[ωB97X-D3(BJ)] gaseous MnCp(CO)(SMe2), name: carbonyl(cyclopentadienyl)(dimethyl sulfide)manganese: shortest Mn-C distance (center to ligand) = 1.779 Å, longest Mn-C distance (center to ligand) = 2.232 Å, Mn-S distance = 2.268 Å, C-Mn-Cp angle = 128 degrees, C-Mn-S angle = 97 degrees, Cp-Mn-S angle = 135 degrees